When the aqueous-phase reaction between Br2 and In(OH)2(NH2)(H2O) forming NH2Br and InBr(OH)2(H2O) (in pure water, 1 M undissociated molecules, continuum solvation only) is calculated with DLPNO-CCSD(T)/CBS//B3LYP-D4 plus ωB97M-V/SMD solvation (remark: checked against only a few measurements), the Gibbs energy of reaction at 25 °C is -18.3 kJ/mol.
When the aqueous-phase reaction between H2O2 and Si(OH)(OSiH3)3 forming Si(OH)(OOH)(OSiH3)2 and SiH3(OH) (in pure water, 1 M undissociated molecules, continuum solvation only) is calculated with LC-ωPBE-D3(BJ)/SMD//B3LYP-D4 (remark: checked against only a few measurements), the Gibbs energy of reaction at 25 °C is 35.0 kJ/mol.
We ran ωB97M-V/C-PCM//B3LYP-D4 on the aqueous-phase reaction between HF and GeH(GeH3)3 forming GeF(GeH3)3 and H2 (in pure water, 1 M undissociated molecules, continuum solvation only) (remark: checked against only a few measurements) and found that its Gibbs energy of reaction at 25 °C is -21.1 kJ/mol.
We ran ωB97M-V/SMD//B3LYP-D4 on the aqueous reaction H2O2 + H8OSi4 (SMILES O[SiH]1[SiH2][SiH2][SiH2]1) → H2O + H8O2Si4 (SMILES O[SiH]1O[SiH2][SiH2][SiH2]1) (in pure water, 1 M undissociated molecules, continuum solvation only) (remark: checked against only a few measurements) and found that its Gibbs energy of reaction at 25 °C is -549.3 kJ/mol and its electronic energy of reaction is -568.9 kJ/mol.
We ran ωB97M-V/SMD//B3LYP-D4 on the reaction between H2O and Sn(OH)2(CH3)(OSn(OH)2(CH3)) in water yielding two equivalents of Sn(OH)3(CH3) (in pure water, 1 M undissociated molecules, continuum solvation only) (remark: checked against only a few measurements) and found that its Gibbs energy of reaction at 25 °C is -11.7 kJ/mol and its electronic energy of reaction is 26.2 kJ/mol.
We ran ωB97M-V/SMD//B3LYP-D4 on the aqueous reaction HF + SiH2(NH2)(NHSiH3) → SiH2F(NH2) + SiH3(NH2) (undissociated molecules at 1 mol/L in pure water, no explicit solvent) (remark: checked against only a few measurements; the continuum hydrates HF too weakly) and found that its Gibbs energy of reaction at 25 °C is -79.4 kJ/mol and its electronic energy of reaction is -75.1 kJ/mol.
When the aqueous-phase reaction between NH2OH and SiF(OH)2(OSiH3) forming SiF(OH)2(ONH2) and SiH3(OH) (in pure water, 1 M undissociated molecules, continuum solvation only) is calculated with DLPNO-CCSD(T)/CBS//B3LYP-D4 plus ωB97M-V/SMD solvation (remark: checked against only a few measurements), the Gibbs energy of reaction at 25 °C is 20.1 kJ/mol.
When the aqueous reaction SiF2(NH2)(N(SiH3)2) + H3PO4 → SiF2(NH2)(OP(O)(OH)2) + SiH3(NHSiH3) (undissociated molecules at 1 mol/L in pure water, no explicit solvent) is calculated with LC-ωPBE-D3(BJ)/SMD//B3LYP-D4 (remark: checked against only a few measurements), the Gibbs energy of reaction at 25 °C is -24.3 kJ/mol.